DFT results

According to DFT-r2SCAN, F at an interstitial site in perovskite LaInO$_{3}$ (remark: with the framework broken) has a binding energy of one added F atom of 0.36 eV.